We ran r2SCAN with semicore states on an O atom (bonded to 3 In at 2.01 to 2.59 Å) in amorphous InGaZnO4 of low density (5.53 g/cm³) (defect-free, quenched sample 4) (remark: such values missed their lab check; a learned potential made the glass) and found that its electric quadrupole coupling constant C_Q of the O-17 nucleus is 4.81 MHz. When a free-standing HfO2 slab (parent phase: polar orthorhombic Pca21, orientation: (011), cation layers: 8) (polarization along c, NH3 adsorbed on both sides, 3 per side per 37 Å² surface cell) is calculated with PBEsol on r2SCAN+rVV10 geometries (remark: not checked against measurements; includes the effect of the field from its faces' net charge), the surface excess energy per unit area relative to the parent crystal and gaseous NH3 at 0 K, averaged over both sides is 0.424 J/m² and the energy with respect to the bulk monoclinic (P21/c) phase and isolated NH3 at 0 K is 182.7 meV per cation. When gas-phase C2F5CH2OH fragmenting into CF3CF2CH2O and atomic hydrogen (parent molecule: 2,2,3,3,3-pentafluoro-1-propanol) is calculated with B2GP-PLYP-D3(BJ)//ωB97X-D3(BJ) (remark: not checked against measurements), the energy required to break the bond at T = 0 K is 4.45 eV. When MoCp(CO)2(NO) adsorbed on Mo(110) precovered with 11.4 H per nm² (lateral cell area: 1.75 nm²) is calculated with r2SCAN+rVV10//rev-vdW-DF2 (remark: the same calculation in rev-vdW-DF2 missed its lab check on clean surfaces; an adsorbed state may be short-lived), the adsorption energy E_ads (negative = bound) is -6.00 eV. We ran r2SCAN on interstitial H (H_{i}) diffusion in ZrB2 (zirconium diboride) (space group P6/mmm) (highest saddle point for diffusion in the (001) plane, H coordinated by 2 B) and found that its closest H-B contact is 1.30 Å, its distance between the H atom and the closest B site of the perfect lattice is 1.19 Å and its H hop length is 1.01 Å. We ran HSE06-D3(BJ)//r2SCAN+rVV10 on the reaction [C2H3O2]* + MoOF4 → F* + [C2H3O2]MoOF3 at a full inhibitor layer of acetic acid (bound by AcOH + NH2* → C2H3O2* + NH3; 4.3 per nm²) on amorphous Si3N4 with 4.3 NH2 and 4.3 NH per nm² (1.16 nm² cell) (remark: not checked against measurements; a higher saddle may lie on the way; an unconfirmed saddle; its edge-sharing tetrahedra may be unusually reactive; its electronic state is in doubt; one patch of a glass that a learned potential made; the slab has a lower form) and found that its transition-state level, with the zero of energy at the separated reactants is 0.97 eV and its ΔE‡ (from the adsorbed state) is 2.19 eV. We ran r2SCAN on the 16 Ga atoms in amorphous In-Ga-Zn oxide (In:Ga:Zn = 4:2:3) (defect-free, quenched sample 2) (remark: such values missed their lab check; a learned potential made the glass) and found that its all-site mean magnitude of C_Q (eQV_zz/h) for ⁷¹Ga is 15.4 MHz, its ⁷¹Ga QCC C_Q (mean magnitude over the 12 atoms with oxygen coordination number 4) is 14.8 MHz and its ⁷¹Ga QCC C_Q (mean magnitude over the 4 atoms with oxygen coordination number 5) is 17.0 MHz. When an isolated pair of neutral As and Bi atoms (lowest electronic state found, the interaction energy over the bare nuclei's repulsion) is calculated with scalar-relativistic r2SCAN (remark: not checked against measurements; lacks spin-orbit coupling, which matters here), the Coulomb screening function at an internuclear distance of 1.1 Å is 0.00419, the Coulomb screening function at an internuclear distance of 1.2 Å is 0.00294, the Coulomb screening function at an internuclear distance of 1.3 Å is 0.00207, the Coulomb screening function at an internuclear distance of 1.4 Å is 0.00144, the Coulomb screening function at an internuclear distance of 1.5 Å is 0.000985 and the Coulomb screening function at an internuclear distance of 1.6 Å is 0.000645. We ran B2GP-PLYP-D3(BJ)//ωB97X-D3(BJ) on the gas-phase dissociation AlMe2(OH2) → AlMe(OH2) + CH3 (remark: not checked against measurements) and found that its energy required to break the bond at T = 0 K is 2.08 eV. We ran ωB97X-D3(BJ) on gaseous Si(OEt)3 (name: triethoxosilicon) and found that its ZPE correction is 5.844 eV. We ran vdW-DF2 on NH2 on clean β-Mo2N(001) (molecular adsorption, coverage 0.69 nm⁻²) (remark: the surface is metastable, as it has a lower form) and found that its shortest adsorbate–surface N–Mo distance is 2.24 Å. When the band of the skeletal bend at C bonded to two C and Si (mixed with the C-C stretch of CH bonded to two C; Si-C stretch of C bonded to two C and Si; one mode per cell) at the reacting site after the step O-H* + SiPh(OMe)3 → O-SiPh(OMe)2* + MeOH on amorphous SiO2 with 4.1 OH per nm² (1.5 nm² cell) is calculated with r2SCAN+rVV10 (remark: one small patch, and a learned potential made the glass; the product may have lower forms), the participation of the named motion in the band is 26 %. We ran RPBE//rev-vdW-DF2 on Al(CH3)2 on the Al/Ni-terminated (110) facet of NiAl after preadsorption of 3.7 Cp rings per nm² (lateral cell area: 1.64 nm²) (remark: the same calculation in rev-vdW-DF2 missed its lab check on clean surfaces; an adsorbed state may be short-lived) and found that its formation energy referenced to solid Al and gas-phase CH4 and H2 is 1.85 eV. When the asymmetric 26.5° grain boundary (7 -12 4)/(-13 -6 2) (Σ19) in L12 Al3Sc is calculated with LAK + Landauer transport (remark: the same calculation in r2SCAN missed its lab check on pure metals' clean boundaries; a lower structure may exist; may depend on the cell's size), the Sharvin-corrected specific resistance is 1.81 fΩ m², the 1 − T̄ for electrons incident from the (7 -12 4) grain (T̄ = mean transmission probability) is 50.5 %, the 1 − T̄ for electrons incident from the (-13 -6 2) grain (T̄ = mean transmission probability) is 51.2 % and the Landauer conductance per unit area is 0.2804 ×10¹⁵ S/m². We ran RPBE-D3//r2SCAN+rVV10 on Ru(EtCp)2 adsorbed on Ge(100)-(2×1), with one Cl on each dimer atom (molecular adsorption, coverage 0.78 nm⁻²) (remark: not checked against measurements; the gap nearly closes, so it's sensitive to the cell and method) and found that its adsorption energy (negative if bound) is -0.65 eV. When Co single atom on pristine 1H-phase MoSe2 monolayer, free-standing (at the saddle point for penetration through the sheet) is calculated with r2SCAN+rVV10, the distortion energy of the sheet is 0.57 eV. When the reaction La* + 3 F* + iPrOH(g) → La vacancy + LaF2(OiPr)(g) + HF(g) at a top La atom (originally bonded to 9 F) on LaF3(0001) (1.33 nm² cell) is calculated with r2SCAN+rVV10 (remark: this method missed its lab check on which materials etch), the energy change of the overall reaction per etched atom is 6.94 eV. We ran harmonic transition-state theory on RPBE//rev-vdW-DF2 on the reaction Al(CH3)3* + CuCl* → Al(CH3)3Cl* + Cu* on Cu(111) (remark: the path may rise further; a lower minimum lies just before the saddle; only an estimate, as no saddle converged) and found that its log10(k_f/s⁻¹) at 200 °C, per site at unit coverages is 12.6, its log10(k_f/s⁻¹) at 300 °C, per site at unit coverages is 12.7 and its log10(k_f/s⁻¹) at 400 °C, per site at unit coverages is 12.8. We ran transition-state theory on r2SCAN+rVV10 on the reaction RuO4 → RuO3* + O* at a full inhibitor layer of thiophene (bound by thiophene → C4H3S* + ½ H2; 3.9 per nm²), less one molecule per cell, on bare TiN(100) (1.78 nm² cell, gas at 10 Pa) (remark: not checked against measurements; an unconfirmed saddle; its electronic state is in doubt; other bonds change too; with estimated vibrations) and found that its log10(r_net / s⁻¹) per site at 150 °C, competing reactions neglected is 4.3, its log10(r_net / s⁻¹) per site at 250 °C, competing reactions neglected is 4.3 and its log10(r_net / s⁻¹) per site at 350 °C, competing reactions neglected is 4.2. When a Zn atom (bonded to 4 O; 3.21 Å from the defect) at an O vacancy (charge 0; the missing O was bonded to 1 In, 1 Ga and 2 Zn; nearest metals Ga at 1.7 Å, In at 1.9 Å, Zn at 2.0 Å, Zn at 2.6 Å and Ga at 2.8 Å) in amorphous indium gallium zinc oxide with an atomic ratio of In:Ga:Zn = 2:1:3 is calculated with HSE06 on r2SCAN geometries (remark: such values missed their lab check; a learned potential made the glass; it may ionize in a larger cell), the ⁶⁷Zn NMR quadrupolar coupling parameter C_Q is 18.2 MHz. We ran HSE06 + Boltzmann transport with a constant mean free path on Ta5GeB2 (space group I4/mcm) (r2SCAN structure) (remark: the same calculation in r2SCAN missed its lab check) and found that its ordinary R_H (B ∥ a, B → 0, 295 K) is 4.44 ×10⁻¹⁰ m³/C, its normal Hall coefficient at 295 K in a weak magnetic field parallel to c (negative for n-type conduction) is 4.81 ×10⁻¹⁰ m³/C and its ordinary Hall coefficient R_0 in the weak-field limit at 295 K, averaged over directions (negative for electron-like carriers) is 4.56 ×10⁻¹⁰ m³/C. We ran r2SCAN on r2SCAN+rVV10 geometries on a surface Si atom (bonded to 2 Si and 3 Ti, and to C of the adsorbate; 0.3 Å above the adsorbate-free surface's top heavy atom) beside reacted GaEt3 (split into C4H10Ga (on Si and Ti) and C2H5 (on Si and Ti)) on bare C54-TiSi2(001) (coverage 0.64 per nm²) (remark: the thin slab distorts; the surface is metastable, as it has a lower form; other products may be lower) and found that its Si Bader charge (ground state) is 0.21 e and its Bader charge on Si in the core-hole state, including the charge of the hole is -0.62 e. When SiHMe3 adsorbed on a free monolayer of h-BN (molecular adsorption, coverage 0.74 nm⁻²) is calculated with r2SCAN+rVV10, the min. nonbonded d(H···B), H in adsorbate, B in surface is 2.77 Å. We ran r2SCAN+rVV10//rev-vdW-DF2 on the surface reaction CHCHCHC(ads) + O(ads) → CCHCHC(ads) + OH(ads) on Ru(0001) (remark: the same calculation in rev-vdW-DF2 missed its lab check) and found that its activation barrier with respect to the separately adsorbed reactants is 1.60 eV.